Simulation summary

monoclinic intermetallic Pt₅Al (C2/m, no. 12), Zn_Pt (site 2 of 3), 1/30 substitution by DFT-PBEsol → substitution energy -0.7 eV
rutile MgF2 (P42/mnm), O substituting for F, 3.12% O by DFT-PBEsol (remark: doubtful) → calculated widest gap near the Fermi level 4.799 eV; vs lab value: undoped MgF2 (P42/mnm): band gap = 12.0 eV
orthorhombic Sn₂CdPbTe₃Se (Pmmm, no. 47) by DFT-HSE06 (remark: doubtful: it includes the strain energy of another functional's geometry) → energy of mixing from PbCdSn2Se4 and PbCdSn2Te4 in the Pmmm structure 12.90 meV/atom
monoclinic yttrium copper telluride YCuTe₂ (P2/m, no. 10), Ag_Cu, 25% Ag substitution by DFT-PBEsol → calculated gap between filled and empty levels 0.058 eV
LaCuSTe (P21/c) by DFT-r2SCAN → energy of formation -1.5 eV/atom
tetragonal CdBeGe₂P₄ (I4̄, no. 82), Cu_Cd, 1/5 substitution by DFT-r2SCAN → substitution energy 0.4 eV
tetragonal intermetallic CoCu₃Al₄(1 1 0) (P4/mmm, no. 123), 6.2-Å-thick slab by DFT-PBEsol → surface energy 1.5 J/m2
tetragonal intermetallic Ti₄Nb₄Zn(1 0 0) (I4/mmm, no. 139), 18.7-Å-thick slab by PET-MAD-S 1.6 (machine-learned potential) → surface energy 2.3 J/m2
La4Y4Sc (I4/mmm) by PBEsol+SOC → calculated band gap 0.0 eV
orthorhombic yttrium platinum germanide YPt₂Ge(1 1 0) (Pnma, no. 62), 7.6-Å-thick slab by DFT-PBEsol → surface energy 1.4 J/m2
B2 iron monosilicide, Sb_Si, 1/16 substitution by PBEsol+DMFT → largest lasting moment of a d shell in the paramagnet 0.228 μB, largest instantaneous moment of a d shell 1.582 μB
V5Ir (Cmmm), (100) surface, 6.4 Å film by DFT-PBEsol → surface energy 3.0 J/m2